Simulation summary

Task: estimate the PBEsol on r2SCAN geometries result for interstitial Ti in a-SiCN:H with 39 at.% H (charge state 0, averaged over cells) (remark: not checked against measurements; the glass is a bond-switching model; a lower path may be missing).
Answer: ΔE‡ for 10 Å migration from the lowest-energy site 3.46 eV

Q: What does PBEsol on r2SCAN geometries give for an extra La atom in amorphous GeO2 (charge +1, mean over cells) (remark: not checked against measurements; a learned potential made the glass; a lower path may be missing; charge or spin leaves the guest in some cells)?
A: The ΔE‡ for 10 Å migration from the lowest-energy site is 2.88 eV.